Relaxed structures from a DFT study of EtOH adsorbed on Pt(111), with a quarter layer of O in fcc hollows (2×2)

They can include metastable forms and reference structures, such as a clean host or a free molecule. Learned potentials proposed many of the starting structures, and made any amorphous part.

A slab (C2H6O5Pt64), relaxed in r2SCAN+rVV10 with the first 32 atoms held:
77
Lattice="11.1024 0 0 -5.5512 9.615 0 0 0 29" pbc="T T F"
Pt 0 1.603 5
Pt 2.776 1.603 5
Pt 5.551 1.603 5
Pt 8.327 1.603 5
Pt -1.388 4.006 5
Pt 1.388 4.006 5
Pt 4.163 4.006 5
Pt 6.939 4.006 5
Pt -2.776 6.41 5
Pt 0 6.41 5
Pt 2.776 6.41 5
Pt 5.551 6.41 5
Pt -4.163 8.814 5
Pt -1.388 8.814 5
Pt 1.388 8.814 5
Pt 4.163 8.814 5
Pt 1.388 0.801 7.266
Pt 4.163 0.801 7.266
Pt 6.939 0.801 7.266
Pt 9.715 0.801 7.266
Pt 0 3.205 7.266
Pt 2.776 3.205 7.266
Pt 5.551 3.205 7.266
Pt 8.327 3.205 7.266
Pt -1.388 5.609 7.266
Pt 1.388 5.609 7.266
Pt 4.163 5.609 7.266
Pt 6.939 5.609 7.266
Pt -2.776 8.012 7.266
Pt 0 8.012 7.266
Pt 2.776 8.012 7.266
Pt 5.551 8.012 7.266
Pt -1.356 2.373 9.492
Pt 4.206 2.375 9.488
Pt -2.753 4.787 9.503
Pt 0.037 4.784 9.498
Pt 2.807 4.788 9.507
Pt 5.597 4.787 9.495
Pt -4.125 7.202 9.522
Pt 1.428 7.183 9.5
Pt -5.512 9.588 9.525
Pt -2.74 9.587 9.502
Pt 0.032 9.594 9.501
Pt 2.819 9.592 9.496
Pt 1.422 2.386 9.612
Pt 6.976 2.372 9.626
Pt -1.343 7.177 9.617
Pt 4.201 7.182 9.621
Pt -1.339 3.966 11.733
Pt 4.221 3.967 11.731
Pt 1.444 8.774 11.738
Pt 0.09 1.613 11.849
Pt 2.778 1.614 11.803
Pt 5.547 6.388 11.843
Pt -1.326 8.714 11.833
Pt -4.109 8.765 11.812
Pt 5.646 1.591 11.87
Pt 8.327 1.59 11.855
Pt 1.433 3.922 11.865
Pt 6.984 3.898 11.869
Pt -2.667 6.387 11.858
Pt 0.009 6.397 11.852
Pt 2.874 6.403 11.873
Pt 4.202 8.719 11.864
O 4.179 0.751 13.008
O 9.773 0.766 13.002
O 1.44 5.571 13.015
O 6.994 5.559 13.001
O -3.876 9.116 14.061
H -2.985 9.499 14.087
H 5.202 7.391 14.414
H -3.422 7.181 14.7
C -3.962 8.06 15.06
C 5.691 7.76 15.319
H 5.162 8.652 15.658
H -3.469 8.441 15.959
H 5.608 6.984 16.082

A slab (C2H6O5Pt64), relaxed in rev-vdW-DF2 with the first 32 atoms held:
77
Lattice="11.1835 0 0 -5.5917 9.6852 0 0 0 29.2117" pbc="T T F"
Pt 0 1.615 5.037
Pt 2.796 1.615 5.037
Pt 5.591 1.615 5.037
Pt 8.388 1.615 5.037
Pt -1.398 4.035 5.037
Pt 1.398 4.035 5.037
Pt 4.193 4.035 5.037
Pt 6.99 4.035 5.037
Pt -2.796 6.457 5.037
Pt 0 6.457 5.037
Pt 2.796 6.457 5.037
Pt 5.592 6.457 5.037
Pt -4.193 8.878 5.037
Pt -1.398 8.878 5.037
Pt 1.398 8.878 5.037
Pt 4.193 8.878 5.037
Pt 1.398 0.807 7.319
Pt 4.193 0.807 7.319
Pt 6.99 0.807 7.319
Pt 9.786 0.807 7.319
Pt 0 3.228 7.319
Pt 2.796 3.228 7.319
Pt 5.592 3.228 7.319
Pt 8.388 3.228 7.319
Pt -1.398 5.65 7.319
Pt 1.398 5.65 7.319
Pt 4.193 5.65 7.319
Pt 6.99 5.65 7.319
Pt -2.796 8.07 7.319
Pt 0 8.07 7.319
Pt 2.796 8.07 7.319
Pt 5.592 8.07 7.319
Pt -1.374 2.396 9.56
Pt 4.227 2.398 9.556
Pt -2.781 4.827 9.57
Pt 0.03 4.824 9.565
Pt 2.819 4.829 9.574
Pt 5.629 4.827 9.562
Pt 1.429 7.241 9.567
Pt -4.164 7.258 9.588
Pt -5.56 9.663 9.591
Pt -2.769 9.663 9.569
Pt 0.023 9.671 9.568
Pt 2.83 9.668 9.562
Pt 1.424 2.409 9.681
Pt 7.017 2.397 9.696
Pt -1.362 7.236 9.685
Pt 4.222 7.241 9.689
Pt -1.36 4.003 11.813
Pt 4.24 4.005 11.812
Pt 1.441 8.847 11.817
Pt 0.078 1.63 11.929
Pt 2.789 1.631 11.888
Pt 8.376 1.61 11.937
Pt 1.433 3.959 11.946
Pt -2.701 6.441 11.935
Pt 5.577 6.444 11.926
Pt -0.002 6.451 11.934
Pt -4.152 8.839 11.893
Pt -1.348 8.788 11.912
Pt 4.22 8.794 11.938
Pt 5.672 1.61 11.952
Pt 7.023 3.939 11.951
Pt 2.881 6.457 11.951
O 4.199 0.761 13.108
O 9.834 0.778 13.097
O 1.44 5.619 13.111
O 7.034 5.611 13.099
O -3.913 9.189 14.186
H -2.988 9.515 14.213
H 5.117 7.594 14.545
H -3.602 7.224 14.864
C -4.085 8.153 15.204
C 5.623 7.959 15.452
H 5.148 8.9 15.761
H -3.572 8.514 16.11
H 5.479 7.208 16.242

A slab (C2H6O5Pt64), relaxed in vdW-DF2 with the first 32 atoms held:
77
Lattice="11.6431 0 0 -5.8215 10.0832 0 0 0 30.4123" pbc="T T F"
Pt 0 1.681 5.244
Pt 2.911 1.681 5.244
Pt 5.821 1.681 5.244
Pt 8.732 1.681 5.244
Pt -1.456 4.201 5.244
Pt 1.456 4.201 5.244
Pt 4.366 4.201 5.244
Pt 7.277 4.201 5.244
Pt -2.911 6.722 5.244
Pt 0 6.722 5.244
Pt 2.911 6.722 5.244
Pt 5.821 6.722 5.244
Pt -4.366 9.243 5.244
Pt -1.456 9.243 5.244
Pt 1.456 9.243 5.244
Pt 4.366 9.243 5.244
Pt 1.456 0.84 7.62
Pt 4.366 0.84 7.62
Pt 7.277 0.84 7.62
Pt 10.188 0.84 7.62
Pt 0 3.361 7.62
Pt 2.911 3.361 7.62
Pt 5.821 3.361 7.62
Pt 8.732 3.361 7.62
Pt -1.456 5.882 7.62
Pt 1.456 5.882 7.62
Pt 4.366 5.882 7.62
Pt 7.277 5.882 7.62
Pt -2.911 8.402 7.62
Pt 0 8.402 7.62
Pt 2.911 8.402 7.62
Pt 5.821 8.402 7.62
Pt 4.412 2.487 9.949
Pt -1.423 2.482 9.953
Pt -2.891 5.019 9.967
Pt 0.041 5.016 9.957
Pt 2.942 5.022 9.97
Pt 5.873 5.021 9.954
Pt -4.326 7.548 9.977
Pt 1.498 7.531 9.958
Pt -5.782 10.056 9.986
Pt -2.872 10.054 9.96
Pt 0.031 10.066 9.965
Pt 2.96 10.062 9.955
Pt 1.494 2.502 10.069
Pt 7.317 2.488 10.087
Pt -1.402 7.521 10.072
Pt 4.406 7.528 10.077
Pt -1.399 4.149 12.29
Pt 4.44 4.155 12.29
Pt 1.525 9.199 12.294
Pt 2.892 1.703 12.401
Pt 5.793 6.713 12.447
Pt -1.379 9.096 12.429
Pt -4.299 9.18 12.356
Pt 0.135 1.702 12.454
Pt 5.959 1.681 12.496
Pt 8.703 1.681 12.473
Pt 7.329 4.047 12.49
Pt 1.513 4.071 12.472
Pt -2.755 6.708 12.458
Pt -0.01 6.72 12.458
Pt 3.051 6.726 12.481
Pt 4.415 9.101 12.462
O 4.389 0.776 13.532
O 10.259 0.793 13.525
O 1.519 5.835 13.549
O 7.344 5.835 13.531
O -4.045 9.532 14.849
H -3.13 9.866 14.872
H 5.467 7.896 15.233
H -3.699 7.547 15.476
C -4.178 8.451 15.859
C 5.986 8.232 16.133
H 5.515 9.152 16.483
H -3.652 8.784 16.757
H 5.867 7.46 16.897
